Within GGA-PBEsol, substitutional Si at the Al site in an amorphous Al2O3 stack between TiN(001) electrodes (interface 1, 3.0 Å from the electrode's outer plane, site bound to 4 O, 8.6×10¹³ /cm²) (remark: one site in one model) is found to have an electron transfer to the electrode from the defect (QTAIM/Bader), number of electrons of -0.66 and a QTAIM atomic charge of Si of 1.80 e.